First-principles data

amorphous In-Ga-O with In:Ga = 1:5, O atom (bonded to 3 Ga; 3.23 Å from the defect) at an O vacancy with two H 4.0 and 5.8 Å away (charge +2; as one H on metal and a hydroxyl; the missing O was bonded to 3 Ga; the metals nearest to the vacant site are Ga at 2.1 Å, Ga at 2.2 Å, Ga at 2.6 Å, Ga at 2.8 Å and Ga at 3.0 Å); r2SCAN (remark: such values missed their lab check; a learned potential made the glass; includes a lasting rearrangement of the glass); ¹⁷O NMR quadrupolar coupling parameter C_Q 4.80 MHz; quadrupolar asymmetry 0.27